Relaxed structures from a DFT study of the step AsH3(g) → AsH2* + H* (at two bonded surface atoms (bare Ge and bare Ge)) on otherwise H-covered Si(110)

They can include metastable forms, forms that only their symmetry keeps from distorting, and reference structures, such as a clean host or a free molecule. Many lattices were held, and may come from another functional. Learned potentials proposed many of the starting structures, and made any amorphous part.

A slab (1 As, 2 Ge, 25 H and 58 Si atoms), relaxed in r2SCAN+rVV10 with the first 24 atoms held:
86
Lattice="11.5311 0 0 0 10.8716 0 0 0 21" pbc="T T F"
H 0 0.499 4.75
H 3.844 0.499 4.75
H 7.687 0.499 4.75
H 1.922 3.578 4.75
H 5.766 3.578 4.75
H 9.609 3.578 4.75
H 0 5.934 4.75
H 3.844 5.934 4.75
H 7.687 5.934 4.75
H 1.922 9.014 4.75
H 5.766 9.014 4.75
H 9.609 9.014 4.75
Si 0 1.359 5.967
Si 3.844 1.359 5.967
Si 7.687 1.359 5.967
Si 1.922 2.718 5.967
Si 5.766 2.718 5.967
Si 9.609 2.718 5.967
Si 0 6.795 5.967
Si 3.844 6.795 5.967
Si 7.687 6.795 5.967
Si 1.922 8.154 5.967
Si 5.766 8.154 5.967
Si 9.609 8.154 5.967
Si 0.001 0 7.877
Si 3.846 0.003 7.881
Si 7.684 0.003 7.88
Si 1.925 4.076 7.879
Si 5.765 4.074 7.889
Si 9.607 4.076 7.877
Si -0.001 5.427 7.873
Si 3.845 5.433 7.878
Si 7.686 5.432 7.877
Si 1.923 9.515 7.876
Si 5.765 9.514 7.88
Si 9.608 9.517 7.875
Si 0.001 1.37 9.787
Si 3.848 1.361 9.802
Si 7.684 1.364 9.799
Si 1.926 2.72 9.799
Si 5.766 2.728 9.828
Si 9.607 2.721 9.796
Si 3.842 6.792 9.795
Si 7.69 6.794 9.79
Si 11.528 6.786 9.786
Si 1.915 8.143 9.783
Si 5.767 8.146 9.793
Si 9.613 8.149 9.783
Si 0.003 0.014 11.7
Si 1.92 4.08 11.718
Si 9.608 4.075 11.717
Si 3.837 5.447 11.726
Si 7.696 5.448 11.718
Si 11.529 5.437 11.712
Si 1.908 9.509 11.689
Si 5.771 9.495 11.715
Si 9.622 9.519 11.688
Si 3.841 10.836 11.691
Si 7.692 10.857 11.7
Si 5.767 4.107 11.752
Ge 3.814 1.322 13.642
Si 7.723 1.323 13.618
Si 11.527 1.366 13.62
Si 1.895 2.722 13.631
Si 9.609 2.7 13.622
Si 0 6.814 13.615
Si 3.822 6.83 13.625
Si 7.718 6.83 13.616
Si 5.77 8.138 13.638
Si 1.908 8.17 13.608
Si 9.627 8.176 13.604
Ge 5.797 2.706 13.7
H -0.001 0.487 14.829
H 7.736 0.453 14.833
H 1.89 3.593 14.845
H 9.593 3.566 14.841
H 11.525 5.95 14.834
H 3.76 5.967 14.84
H 7.799 5.967 14.83
H 5.772 9.024 14.842
H 1.897 9.05 14.816
H 9.631 9.051 14.815
H 3.8 0.429 14.898
H 5.908 5.074 15.577
As 5.789 3.619 15.98
H 4.27 3.717 15.998

A slab (1 As, 2 Ge, 25 H and 58 Si atoms), relaxed in rev-vdW-DF2 with the first 24 atoms held:
86
Lattice="11.5311 0 0 0 10.8716 0 0 0 21" pbc="T T F"
H 0 0.499 4.75
H 3.844 0.499 4.75
H 7.687 0.499 4.75
H 1.922 3.578 4.75
H 5.766 3.578 4.75
H 9.609 3.578 4.75
H 0 5.934 4.75
H 3.844 5.934 4.75
H 7.687 5.934 4.75
H 1.922 9.014 4.75
H 5.766 9.014 4.75
H 9.609 9.014 4.75
Si 0 1.359 5.967
Si 3.844 1.359 5.967
Si 7.687 1.359 5.967
Si 1.922 2.718 5.967
Si 5.766 2.718 5.967
Si 9.609 2.718 5.967
Si 0 6.795 5.967
Si 3.844 6.795 5.967
Si 7.687 6.795 5.967
Si 1.922 8.154 5.967
Si 5.766 8.154 5.967
Si 9.609 8.154 5.967
Si 0.001 0.004 7.89
Si 3.846 0.006 7.894
Si 7.684 0.006 7.893
Si 1.925 4.073 7.891
Si 5.765 4.07 7.904
Si 9.606 4.073 7.89
Si -0.001 5.429 7.885
Si 3.846 5.436 7.891
Si 7.686 5.435 7.89
Si 1.923 9.512 7.89
Si 5.765 9.51 7.893
Si 9.608 9.514 7.888
Si 0.001 1.369 9.811
Si 3.848 1.359 9.827
Si 7.683 1.362 9.823
Si 1.926 2.723 9.824
Si 9.606 2.723 9.821
Si 3.843 6.788 9.821
Si 7.689 6.79 9.816
Si 11.527 6.782 9.81
Si 1.915 8.143 9.807
Si 5.767 8.147 9.817
Si 9.613 8.15 9.808
Si 5.765 2.731 9.857
Si 0.001 0.018 11.735
Si 11.527 5.441 11.749
Si 1.904 9.505 11.724
Si 9.622 9.515 11.724
Si 3.838 10.837 11.726
Si 7.691 10.859 11.735
Si 1.92 4.077 11.756
Si 5.766 4.103 11.797
Si 9.607 4.072 11.755
Si 3.836 5.452 11.767
Si 7.695 5.452 11.757
Si 5.77 9.49 11.752
Ge 3.805 1.311 13.702
Si 7.724 1.314 13.672
Si 11.524 1.362 13.673
Si 1.889 2.728 13.686
Si 9.606 2.704 13.675
Si -0.001 6.809 13.669
Si 3.821 6.829 13.68
Si 7.718 6.829 13.67
Si 5.77 8.145 13.693
Si 1.906 8.176 13.662
Si 9.628 8.182 13.658
Ge 5.794 2.706 13.771
H 7.746 0.421 14.887
H 11.527 0.464 14.884
H 1.884 3.618 14.902
H 9.592 3.589 14.896
H 7.8 5.948 14.887
H 11.525 5.925 14.89
H 3.759 5.951 14.898
H 1.893 9.076 14.871
H 5.774 9.051 14.898
H 9.633 9.077 14.871
H 3.782 0.393 14.959
H 5.906 5.092 15.655
As 5.807 3.626 16.076
H 4.273 3.714 16.103

A slab (1 As, 2 Ge, 25 H and 58 Si atoms), relaxed in PBEsol with the first 24 atoms held:
86
Lattice="11.5311 0 0 0 10.8716 0 0 0 21" pbc="T T F"
H 0 0.499 4.75
H 3.844 0.499 4.75
H 7.687 0.499 4.75
H 1.922 3.578 4.75
H 5.766 3.578 4.75
H 9.609 3.578 4.75
H 0 5.934 4.75
H 3.844 5.934 4.75
H 7.687 5.934 4.75
H 1.922 9.014 4.75
H 5.766 9.014 4.75
H 9.609 9.014 4.75
Si 0 1.359 5.967
Si 3.844 1.359 5.967
Si 7.687 1.359 5.967
Si 1.922 2.718 5.967
Si 5.766 2.718 5.967
Si 9.609 2.718 5.967
Si 0 6.795 5.967
Si 3.844 6.795 5.967
Si 7.687 6.795 5.967
Si 1.922 8.154 5.967
Si 5.766 8.154 5.967
Si 9.609 8.154 5.967
Si 0.001 0 7.877
Si 3.846 0.002 7.88
Si 7.685 0.003 7.88
Si 1.925 4.076 7.879
Si 5.765 4.073 7.89
Si 9.607 4.075 7.877
Si -0.001 5.427 7.872
Si 3.846 5.433 7.878
Si 7.686 5.432 7.877
Si 1.923 9.514 7.877
Si 5.765 9.513 7.88
Si 9.608 9.516 7.876
Si 0.001 1.369 9.788
Si 3.848 1.361 9.801
Si 7.684 1.363 9.799
Si 1.926 2.72 9.799
Si 5.766 2.727 9.828
Si 9.607 2.72 9.796
Si 3.844 6.791 9.795
Si 7.69 6.792 9.792
Si 11.528 6.784 9.786
Si 1.915 8.141 9.783
Si 5.767 8.146 9.792
Si 9.613 8.148 9.785
Si 0.003 0.012 11.701
Si 1.92 4.08 11.719
Si 9.609 4.074 11.719
Si 3.838 5.446 11.726
Si 7.694 5.445 11.72
Si 11.529 5.437 11.713
Si 1.907 9.506 11.689
Si 5.771 9.497 11.713
Si 9.622 9.517 11.692
Si 3.838 10.835 11.688
Si 7.693 10.858 11.702
Si 5.766 4.1 11.756
Ge 3.81 1.315 13.643
Si 7.722 1.324 13.622
Si 11.528 1.365 13.622
Si 1.897 2.722 13.632
Si 9.609 2.699 13.623
Si 0.001 6.812 13.617
Si 3.825 6.828 13.625
Si 7.714 6.83 13.617
Si 5.769 8.142 13.633
Si 1.909 8.168 13.61
Si 9.627 8.173 13.608
Ge 5.79 2.702 13.709
H 7.743 0.441 14.845
H 0 0.478 14.842
H 11.527 5.936 14.845
H 7.776 5.96 14.847
H 5.771 9.036 14.848
H 1.9 9.059 14.828
H 9.631 9.059 14.83
H 3.786 0.41 14.901
H 1.898 3.6 14.859
H 9.597 3.575 14.852
H 3.778 5.956 14.852
H 5.913 5.102 15.504
H 4.24 3.777 15.943
As 5.769 3.655 15.974
